Calculated properties

According to DD-RSH-CAM, a B substitutional on P (B_P) in cubic GaAl₃P₄ (#215) (ordered phase of the alloy) has a nearest-neighbour distance d_NN of B (neighbour: Ga), charge +1 of 2.30 Å, a Δr(B) from the lattice site, q = +1 of 0.03 Å, a nearest-neighbour distance d_NN of B (neighbour: Ga), charge 0 of 2.15 Å, a Δr(B) from the lattice site, q = 0 of 0.06 Å, a nearest-neighbour distance d_NN of B (neighbour: Ga), charge -1 of 2.09 Å and a Δr(B) from the lattice site, q = -1 of 0.09 Å.